First-principles data

GaN, Mn_Ga, charge 0, spin 2, about C3v symmetry, nucleus: Ga with 4 N at 1.93 to 1.96 Å, 3.19 Å from the atom with the most spin, mean of 6 alike
functional: HSE06
remark: the isotropic part lacks core polarization
⁶⁹Ga isotropic hyperfine coupling: 12.8 MHz
anisotropic part (A∥ − a_iso)/2 of the ⁶⁹Ga hyperfine interaction: 0.89 MHz

beta-Ga2O3 (space group C2/m), Co on Ga's site, charge -1, spin 3/2, on the Ga site with 6 O at a mean 2.00 Å, about Cs symmetry, nucleus: Ga with 4 O at 1.84 Å, 3.26 Å from the atom with the most spin
functional: HSE06
remark: the isotropic part lacks core polarization
⁶⁹Ga isotropic hyperfine coupling: 2.75 MHz
anisotropic part (A∥ − a_iso)/2 of the ⁶⁹Ga hyperfine interaction: 0.47 MHz